DFT results

monoclinic zirconium tungsten tin sulfide ZrWSn2S8 (C2/m) by r2SCAN -> average of the 6 shortest interatomic distances from the W site 2.416 Å